First-principles data

orthorhombic LiSb3O4Br2 (Amm2) / r2SCAN shifted to the HSE06 gap / long-wavelength refractive index: 2.35 / high-frequency dielectric constant: 5.54 / optical constant n at 589 nm: 2.48 / long-wavelength birefringence: 0.147 / Δn(589 nm): 0.171 / direct-transition absorption onset at α = 1 × 10⁴ cm⁻¹: 3.57 eV
Fr2TlGaCl6 (Fm-3m) / r2SCAN+rVV10 shifted to the HSE06 gap / long-wavelength refractive index: 1.87 / high-frequency dielectric constant: 3.50 / optical constant n at 589 nm: 1.93 / constringence: 20 / direct-transition absorption onset at α = 1 × 10⁴ cm⁻¹: 4.02 eV / calculated optical absorption onset relative to Eg: 0.73 eV
monoclinic AgY2LiSe4 (P2/m) / r2SCAN shifted to the HSE06 gap / long-wavelength refractive index: 2.57 / high-frequency dielectric constant: 6.60 / optical constant n at 589 nm: 2.77 / long-wavelength birefringence: 0.096 / Δn(589 nm): 0.141 / direct-transition absorption onset at α = 1 × 10⁴ cm⁻¹: 2.95 eV
C7H7NO5S (P-1) / r2SCAN+rVV10 shifted to the HSE06 gap / long-wavelength refractive index: 1.76 / high-frequency dielectric constant: 3.09 / optical constant n at 589 nm: 1.81 / long-wavelength birefringence: 0.359 / Δn(589 nm): 0.412 / constringence: 19
tetragonal CeLi2PN (I4/mcm) / r2SCAN shifted to the HSE06 gap / long-wavelength refractive index: 3.27 / high-frequency dielectric constant: 10.7 / optical constant n at 589 nm: 3.66 / long-wavelength birefringence: 0.018 / Δn(589 nm): 0.701 / direct-transition absorption onset at α = 1 × 10⁴ cm⁻¹: 1.08 eV
rhombohedral LaIClF (R3m) / r2SCAN+rVV10 shifted to the HSE06 gap / long-wavelength refractive index: 1.95 / high-frequency dielectric constant: 3.80 / optical constant n at 589 nm: 2.00 / long-wavelength birefringence: 0.001 / Δn(589 nm): 0.000 / constringence: 25
monoclinic PaTl2NaTe4 (P2/m) / r2SCAN+rVV10 shifted to the HSE06 gap / long-wavelength refractive index: 3.00 / high-frequency dielectric constant: 9.02 / optical constant n at 589 nm: 3.67 / long-wavelength birefringence: 0.422 / Δn(589 nm): 0.679 / direct-transition absorption onset at α = 1 × 10⁴ cm⁻¹: 1.67 eV
triclinic C16H14BrCuN2O (P-1) / r2SCAN+rVV10 shifted to the HSE06 gap / long-wavelength refractive index: 1.95 / high-frequency dielectric constant: 3.81 / optical constant n at 589 nm: 2.53 / long-wavelength birefringence: 0.516 / Δn(589 nm): 1.727 / direct-transition absorption onset at α = 1 × 10⁴ cm⁻¹: 1.63 eV
monoclinic OsHgCl6 (C2/c) / r2SCAN+rVV10 shifted to the HSE06 gap / long-wavelength refractive index: 2.19 / high-frequency dielectric constant: 4.78 / optical constant n at 589 nm: 2.37 / long-wavelength birefringence: 0.273 / Δn(589 nm): 0.433 / direct-transition absorption onset at α = 1 × 10⁴ cm⁻¹: 1.89 eV
Cs3WF6 (P4/mnc) / r2SCAN+U shifted to the HSE06 gap / long-wavelength refractive index: 1.57 / high-frequency dielectric constant: 2.46 / optical constant n at 589 nm: 1.58 / long-wavelength birefringence: 0.005 / Δn(589 nm): 0.005 / direct-transition absorption onset at α = 1 × 10⁴ cm⁻¹: 4.70 eV
trigonal ordered K1.5Li0.5CdH4 (P-3m1) / r2SCAN shifted to the HSE06 gap / long-wavelength refractive index: 1.78 / high-frequency dielectric constant: 3.15 / optical constant n at 589 nm: 1.83 / long-wavelength birefringence: 0.002 / Δn(589 nm): 0.000 / constringence: 22
pyrite-type cobalt phosphosulfide / r2SCAN shifted to the HSE06 gap / long-wavelength refractive index: 3.81 / high-frequency dielectric constant: 14.5 / optical constant n at 589 nm: 4.49 / direct-transition absorption onset at α = 1 × 10⁴ cm⁻¹: 2.46 eV / calculated optical absorption onset relative to Eg: 0.39 eV / direct-transition absorption onset at α = 10 × 10⁴ cm⁻¹: 2.66 eV